DFT results

* polar Pca2₁ phase of ZrO₂ with 6.25 cat.% Al and compensating vacancies on 1.56% of O sites, polar-phase (001) in-plane lattice, ε∥ = +3%, this phase in its lowest-energy epitaxial orientation, single quasirandom Zr₃₀Al₂O₆₃ supercell: DFT-r2SCAN (remark: not checked against measurements) shortest edge of the pseudocubic cell 4.971 Å, middle edge of the pseudocubic cell 5.206 Å, longest edge of the pseudocubic cell 5.434 Å
* one Li atom on free-standing monolayer 1H-MoSe2 with two neighbouring empty Se columns: r²SCAN+rVV10 (remark: not checked against measurements; assumes that the spin changes freely) barrier to pass through the sheet from where it lands 1.30 eV
* wurtzite AlN with Mg on 16.7% of the cation sites and Hf on 16.7% of the cation sites, (0001) film at -1% biaxial strain, one quasi-random Al32Mg8Hf8N48 cell, single domain: DFT-PBEsol (remark: not checked against measurements) elastic constant C11 301 GPa, elastic constant C12 143 GPa, elastic constant C13 120 GPa, elastic constant C33 236 GPa, elastic constant C44 86 GPa
* gas-phase dissociative electron attachment e⁻ + CuCp(NH3) → Cu(NH3) + Cp⁻: r²SCAN-D4//ωB97X-D3(BJ) (remark: not checked against measurements) thermochemical threshold energy at 0 K 1.47 eV
* gas-phase dissociative electron attachment e⁻ + GaCl2(SMe) → GaCl2 + SMe⁻: ωB97M-V//ωB97X-D3(BJ) (remark: not checked against measurements) thermochemical threshold energy at 0 K 1.44 eV
* regular arsenic-arsenic bond near the interface of Al₂O₃ with the arsenic-terminated (001) face of In₀.₅Ga₀.₅As, 1.2 Å into the In0.5Ga0.5As from interface 2, the lower As-terminated (001) face of In0.5Ga0.5As against Al2O3, at a site bonded to 1 Al + 1 As + 1 Ga + 1 In, Fermi level at the VBM of In0.5Ga0.5As: DFT-r2SCAN (remark: one site in one model; a lower state of another sort isn't counted; not checked against measurements) formation energy from the neutral site as built (charge 0) 0.00 eV
* V_O defect in the interface region of Si₄O₅N₂ on Si(001), 2-coordinated site (all Si) in amorphous Si₄O₅N₂, 0.6 Å away from interface 1: DFT-HSE06 (remark: one site in one model; one charge is only metastable; this method missed its lab check) transition level above valence band of Si (+2/+1) -0.09 eV, transition level below conduction band of Si (+2/+1) 1.22 eV, transition level above valence band of amorphous Si4O5N2 (+2/+1) 2.39 eV, transition level below conduction band of amorphous Si4O5N2 (+2/+1) 3.62 eV, transition level above valence band of Si (+2/0) -0.36 eV, transition level below conduction band of Si (+2/0) 1.48 eV
* alpha-cristobalite SiO₂ (101) surface, single silanol coverage 4.9 /nm², reaction B-O-H* + HfCl4 → B-O-HfCl3* + HCl (next cycle's ligand exchange; following O-H* + BCl3 → O-BCl2* + HCl and then O-BCl2* + H2O → O-BCl(OH)* + HCl and then O-BCl(OH)* + H2O → O-B(OH)2* + HCl; the grafted B is bonded to one O of the surface), 1.63 nm² surface cell: transition-state theory on rev-vdW-DF2//r²SCAN+rVV10 (remark: r2SCAN+rVV10 missed its lab check on barriers; the products lie above the transition state) log10 of the rate of crossing the barrier in s⁻¹ (from the gas at 1 Torr, per free site, 200 °C) 3.7, log10 of the rate of crossing the barrier in s⁻¹ (from the gas at 1 Torr, per free site, 300 °C) 3.2, log10 of the rate of crossing the barrier in s⁻¹ (from the gas at 1 Torr, per free site, 400 °C) 2.8, log10 of the rate constant of crossing the barrier in s⁻¹ (from the adsorbed state, 100 °C) 6.4, log10 of the rate constant of crossing the barrier in s⁻¹ (from the adsorbed state, 200 °C) 7.8, log10 of the rate constant of crossing the barrier in s⁻¹ (from the adsorbed state, 300 °C) 8.7